{"formula": "Ti6In2N", "sg": "P-3m1", "case": "(0001) surface, ending in 2 Ti over TiIn", "xc": "r²SCAN", "moment within spheres of topmost atoms (Ti) [μB]": 0.69}
{"formula": "MoZr₂Ba₃O₉(1 0 0) surface", "sg": "C2/m, #12", "case": "terminated by half a layer of O, with BaZrO beneath", "xc": "r2SCAN+U", "moment within spheres of topmost atoms (Mo) [μB]": 0.95}
{"formula": "Sm3MnAlS7", "sg": "P63", "case": "(10-10) surface, ending in half a plane of Mn over 2 S", "xc": "r²SCAN", "remark": "4f moments left out", "moment within spheres of topmost atoms (Mn) [μB]": 3.94}
{"formula": "Ti₃NiS₆(0001) surface", "sg": "R3̄, #148", "case": "terminated by half a layer of Ni, with 3 S beneath", "xc": "r²SCAN", "moment within spheres of topmost atoms (Ni) [μB]": 0.14, "moment within spheres of topmost atoms (Ti) [μB]": 0.10}
{"formula": "Fe₄Cu₃ErO₁₂(1 0 0) surface", "sg": "Im3̄, #204", "case": "terminated by half a layer of Fe, with 2 O beneath", "xc": "r2SCAN+U", "remark": "4f moments left out", "moment within spheres of topmost atoms (Fe) [μB]": 3.66}
{"formula": "Sc2VIr5B2", "sg": "P4/mbm", "case": "(110) surface, ending in half a plane of V over ScIr2", "xc": "r²SCAN", "moment within spheres of topmost atoms (V) [μB]": 1.99}
{"formula": "Sr2FeO4", "sg": "I4/mmm", "case": "(110) surface, ending in half a plane of O over Sr2FeO2", "xc": "r²SCAN", "moment within spheres of topmost atoms (Fe) [μB]": 2.86}
{"formula": "Fe5Al8", "sg": "I-43m", "case": "(110) surface, ending in Al over Fe3Al2", "xc": "r²SCAN", "moment within spheres of topmost atoms (Fe) [μB]": 2.50}
{"formula": "NiMgBaF₆(101̄0) surface", "sg": "P3̄1c, #163", "case": "terminated by half a layer of Ba₂F₄, with MgNi beneath", "xc": "r2SCAN+U", "moment within spheres of topmost atoms (Ni) [μB]": 1.71}
{"formula": "AlCo₃Y₃(0 1 0) surface", "sg": "Cmcm, #63", "case": "terminated by 2 Y, with Co beneath", "xc": "r²SCAN", "moment within spheres of topmost atoms (Co) [μB]": 1.53}
{"formula": "CrKP₂S₇(0 0 1) surface", "sg": "C2, #5", "case": "terminated by half a layer of K, with S beneath", "xc": "r²SCAN", "moment within spheres of topmost atoms (Cr) [μB]": 2.73}
{"formula": "FeCaF₅(1 0 4̄) surface", "sg": "P2₁/c, #14", "case": "terminated by 2 F, with CaFeF beneath", "xc": "r2SCAN+U", "moment within spheres of topmost atoms (Fe) [μB]": 3.97}
{"formula": "V3Au2", "sg": "I4/mmm", "case": "(103) surface, ending in half a plane of V over V and Au", "xc": "r²SCAN", "moment within spheres of topmost atoms (V) [μB]": 1.57}
{"formula": "GdAl2Si2", "sg": "P-3m1", "case": "(0001) surface, ending in Al over Si", "xc": "r²SCAN", "moment within spheres of topmost atoms (Gd) [μB]": 7.12}
{"formula": "ZrPdF₆(011̄2) surface", "sg": "R3̄, #148", "case": "F-terminated, with 2 F beneath", "xc": "r²SCAN", "moment within spheres of topmost atoms (Pd) [μB]": 1.41}
{"formula": "beta-ferrous sulfate(0 1 1) surface", "case": "terminated by half a layer of FeO₂, with O beneath", "xc": "r2SCAN+U", "moment within spheres of topmost atoms (Fe) [μB]": 3.36}
{"formula": "ScFe6Sn6", "sg": "P6/mmm", "case": "(10-11) surface, ending in 2 Sn over 3 Fe", "xc": "r²SCAN", "moment within spheres of topmost atoms (Fe) [μB]": 2.88}
{"formula": "1T-vanadium diselenide(011̄3) surface", "sg": "P3̄m1, #164", "case": "Se-terminated, with V beneath", "xc": "r2SCAN+rVV10", "moment within spheres of topmost atoms (V) [μB]": 0.75}
{"formula": "BaCo2(AsO4)2", "sg": "R-3", "case": "(01-12) surface, ending in O over Co", "xc": "r2SCAN+U", "moment within spheres of topmost atoms (Co) [μB]": 2.50}
{"formula": "RhMnSi(0 0 1) surface", "sg": "Pnma, #62", "case": "Mn-terminated, with Si beneath", "xc": "r²SCAN", "moment within spheres of topmost atoms (Mn) [μB]": 4.03}
{"formula": "ilmenite-type MnNiO₃(011̄2) surface", "case": "O-terminated, with O and Ni beneath", "xc": "r2SCAN+U", "moment within spheres of topmost atoms (Ni) [μB]": 1.62, "moment within spheres of topmost atoms (Mn) [μB]": 2.51}
{"formula": "BaNpO₂(PO₄)·H₂O(0 1 1) surface", "sg": "P2₁/c, #14", "case": "terminated by H (out of OH), with O (out of OH), NpO₂ (out of NpO₂H), O, H (out of NpO₂H), H, H (out of OH), O (out of OH) and P beneath", "xc": "r²SCAN", "moment within spheres of topmost atoms (Np) [μB]": 1.52}
{"formula": "CuNi₃(101̄4) surface", "sg": "R3̄m, #166", "case": "CuNi3-terminated, with CuNi3 beneath", "xc": "r²SCAN", "moment within spheres of topmost atoms (Ni) [μB]": 0.82}
{"formula": "SrCr₂P₄O₁₄(1̄ 1 2) surface", "sg": "P1̄, #2", "case": "O-terminated, with half a layer of O and O beneath", "xc": "r2SCAN+U", "moment within spheres of topmost atoms (Cr) [μB]": 2.35}
{"formula": "CuNi(101̄0) surface", "sg": "P6₃/mmc, #194", "case": "Ni-terminated, with 2 Cu beneath", "xc": "r²SCAN", "moment within spheres of topmost atoms (Ni) [μB]": 0.77}
{"formula": "NiAs-type iron monoantimonide(112̄2) surface", "sg": "P6₃/mmc, #194", "case": "terminated by half a layer of Fe, with Sb, Fe and Sb beneath", "xc": "r²SCAN", "moment within spheres of topmost atoms (Fe) [μB]": 2.42}
{"formula": "Ir₂La₅O₁₂(1 1 2̄) surface", "sg": "C2/m, #12", "case": "O-terminated, with IrO₄ beneath", "xc": "r²SCAN", "moment within spheres of topmost atoms (Ir) [μB]": 0.70}
{"formula": "Cr₅Se₈(2 0 1̄) surface", "sg": "C2/m, #12", "case": "Se-terminated, with Cr, Se and Se beneath", "xc": "r²SCAN", "moment within spheres of topmost atoms (Cr) [μB]": 2.82}
{"formula": "double perovskite SFMO(1 0 0) surface", "sg": "I4/m, #87", "case": "terminated by half a layer of O, with half a layer of O and Sr₂FeMoO₂ beneath", "xc": "r²SCAN", "moment within spheres of topmost atoms (Fe) [μB]": 3.31}
{"formula": "CuBaP₂O₇(0 1 1̄) surface", "sg": "P1̄, #2", "case": "O-terminated, with O, Ba and CuPO₂ beneath", "xc": "r²SCAN", "moment within spheres of topmost atoms (Cu) [μB]": 0.68}
{"formula": "Fe₂Sr₃O₅(1 1 0) surface", "sg": "Cmmm, #65", "case": "terminated by half a layer of Sr, with O, Sr and O beneath", "xc": "r2SCAN+U", "moment within spheres of topmost atoms (Fe) [μB]": 3.17}
{"formula": "tetragonal diiron boride(1 0 1) surface", "sg": "I4/mcm, #140", "case": "Fe-terminated, with B beneath", "xc": "r²SCAN", "moment within spheres of topmost atoms (Fe) [μB]": 2.77}